DFT results

| crystal | symmetry | system | lab value | functional | remark | result |
|---|---|---|---|---|---|---|
| tetragonal RuW₂Ta₂ | I4/mmm | - | - | GGA-PBEsol | - | lowest optical phonon frequency at Γ (imaginary shown as negative) 103.1 cm^-1 |
| orthorhombic In₄Ga₄P₅As₃ | Pmm2 | - | - | PET-OMat-S (machine-learned potential) | - | lowest optical phonon frequency at Γ (imaginary shown as negative) 43.32 cm^-1 |
| Rh2O3(III)-type indium oxide | - | - | In2O3 (Ia-3): electronic permittivity 4.5, refractive index 1.958 | r²SCAN | - | lowest optical phonon frequency at Γ (imaginary shown as negative) 61.55 cm^-1; direction-averaged optical dielectric constant 4.584; zero-frequency electronic refractive index (directional average) 2.141 |
| rhombohedral Mo₅Ta₂ | R3̄m | - | - | GGA-PBEsol | - | lowest optical phonon frequency at Γ (imaginary shown as negative) 146.3 cm^-1 |
| monoclinic Ru₅Cu₂Ag | Cm | - | - | PET-OMat-S (machine-learned potential) | - | lowest optical phonon frequency at Γ (imaginary shown as negative) 74.12 cm^-1 |
| C14H10 | P21 | at 3 GPa | - | rVV10 | doubtful: the cell isn't fully relaxed | lowest optical phonon frequency at Γ (imaginary shown as negative) 48.43 cm^-1 |
| triclinic GaCuClBr₃ | P1 | - | - | GGA-PBEsol | - | lowest optical phonon frequency at Γ (imaginary shown as negative) 38.20 cm^-1; direction-averaged optical dielectric constant 3.919; zero-frequency electronic refractive index (directional average) 1.980 |
| orthorhombic Ti₂SiGeO₈ | Pmma | - | - | SevenNet-0 (machine-learned potential) | - | lowest optical phonon frequency at Γ (imaginary shown as negative) 79.31 cm^-1 |
| tetragonal PbZn₂AuBa | I4mm | - | - | GGA-PBEsol | - | lowest optical phonon frequency at Γ (imaginary shown as negative) 30.48 cm^-1 |
| LaScAl2O6 | R32 | - | - | GGA-PBEsol | - | lowest optical phonon frequency at Γ (imaginary shown as negative) -203.3 cm^-1; direction-averaged optical dielectric constant 4.728; zero-frequency electronic refractive index (directional average) 2.175; refractive index difference ne − no -0.044 |
| tetragonal VRu₂O₆ | P4₂/mnm | - | - | GGA-PBEsol | - | lowest optical phonon frequency at Γ (imaginary shown as negative) -192.5 cm^-1 |
| monoclinic Tl₄Sb₃PS₄ | Cm | - | - | PET-OMat-S (machine-learned potential) | - | lowest optical phonon frequency at Γ (imaginary shown as negative) 15.80 cm^-1 |
| Ag2SbOF5 | Imm2 | - | - | SevenNet-0+D3(BJ) (machine-learned potential) | - | lowest optical phonon frequency at Γ (imaginary shown as negative) -47.05 cm^-1 |
| orthorhombic Mo₂W₃Al₃ | Cmm2 | - | - | EAM (force field) | doubtful: it relaxed to a cell whose proportions differ from the given one's by over 8% | lowest optical phonon frequency at Γ (imaginary shown as negative) 11.57 cm^-1 |
| LiAgSnN2 | P-4m2 | - | - | GGA-PBEsol | - | lowest optical phonon frequency at Γ (imaginary shown as negative) 14.48 cm^-1 |
| monoclinic C₁₀Br₈N₂ | P2₁/c | - | - | SevenNet-0+D3(BJ) (machine-learned potential) | - | lowest optical phonon frequency at Γ (imaginary shown as negative) 12.29 cm^-1 |